According to r2SCAN+U, La2FeAlO6 (lanthanum iron aluminum oxide) (#148) has an average Bader charge of La of 2.15 e, an average Bader charge of Fe of 1.91 e, an average Bader charge of Al of 2.59 e and an average Bader charge of O of -1.47 e. According to r2SCAN, the Pt-Au-Zn compound Pt2AuZn5 (#139) has an average Bader charge of Pt of -0.84 e, an average Bader charge of Au of -0.77 e and an average Bader charge of Zn of 0.49 e. According to r2SCAN+rVV10, SrSn2S3 (strontium tin sulfide) (#14) has an average Bader charge of Sr of 1.54 e, an average Bader charge of Sn of 1.02 e and an average Bader charge of S of -1.19 e. At the r2SCAN level, the La-Mg-In compound La5Mg4In (#123) shows an average Bader charge of La of 0.77 e, an average Bader charge of Mg of -0.61 e and an average Bader charge of In of -1.40 e. At the r2SCAN+U level, Co2(PO4)(OH) (Pnnm) shows an average Bader charge of Co of 1.45 e, an average Bader charge of H of 0.59 e, an average Bader charge of P of 3.87 e and an average Bader charge of O of -1.47 e. According to r2SCAN, rhombohedral BaCeO3 (R-3c) has an average Bader charge of Ba of 1.57 e, an average Bader charge of Ce of 2.32 e and an average Bader charge of O of -1.30 e. At the r2SCAN level, NH4LiBeF4 (#33) shows an average Bader charge of Li of 0.91 e, an average Bader charge of Be of 1.78 e, an average Bader charge of N of -1.17 e, an average Bader charge of H of 0.51 e and an average Bader charge of F of -0.89 e. According to r2SCAN, K3(B12H12)Br (#166) has an average Bader charge of K of 0.89 e, an average Bader charge of B of 0.50 e, an average Bader charge of H of -0.65 e and an average Bader charge of Br of -0.83 e. At the r2SCAN+rVV10 level, Bi2S2ICl (#25) shows an average Bader charge of Bi of 1.43 e, an average Bader charge of S of -0.93 e, an average Bader charge of I of -0.37 e and an average Bader charge of Cl of -0.63 e. According to r2SCAN, LaRh3P (I4mm) has an average Bader charge of La of 1.58 e, an average Bader charge of Rh of -0.48 e and an average Bader charge of P of -0.15 e. According to r2SCAN, LaCeNi2Ge4 (Amm2) has an average Bader charge of La of 1.51 e, an average Bader charge of Ce of 1.50 e, an average Bader charge of Ni of -0.47 e and an average Bader charge of Ge of -0.52 e. According to r2SCAN, the Zr-In-Al compound Zr2InAl2 (#127) has an average Bader charge of Zr of 1.12 e and an average Bader charge of In of -0.91 e.